Calculated properties

HSE06 hybrid DFT predicts that Nb-for-B substitution in a suspended h-BN monolayer (remark: such sites, shapes and spins missed their lab check) has a total magnetic moment (spin only) in charge state +2 of 0.0 Bohr magnetons, a dNN(Nb–N), q = +2 of 1.84 Å, a Bader charge of Nb for the defect in charge state +2 of 2.31 e, a total magnetic moment (spin only) in charge state +1 of 1 Bohr magnetons, a dNN(Nb–N), q = +1 of 1.88 Å and a Bader charge of Nb for the defect in charge state +1 of 2.00 e.

ωB97M(2)//PBE0-D3(BJ) gives the gas-phase reaction ReCp(C2H4)(CO)2 → ReCp(C2H4)(CO) + CO (remark: not checked against measurements) a bond strength as the dissociation enthalpy at T = 298 K of 247.4 kJ/mol.

PBEsol on HSE06 geometries gives a vacancy of Si in alpha-quartz SiO2 (space group P3221) (charge -3, spin 1/2, about C1 symmetry, nucleus: O with 2 Si at 1.58 to 1.82 Å, part of the defect, 2.97 Å from the atom with the most spin) (remark: HSE06, which gave the structure, may spread the hole too far) an isotropic part of the ¹⁷O hyperfine tensor of 0.59 MHz, an anisotropic part b of the ¹⁷O hyperfine interaction (A∥ = a_iso + 2b) of -0.22 MHz, a CQ(¹⁷O) of -5.65 MHz and an atomic spin population (Voronoi partitioning) of -0.001 electrons.

PW6B95-D3(BJ)//ωB97X-D3(BJ) predicts that the gas-phase ligand exchange NbI5 + Zn(C2H5)2 → Nb(C2H5)I4 + Zn(C2H5)I (remark: not checked against measurements) has a ΔH of reaction at 298 K of -65.2 kJ/mol.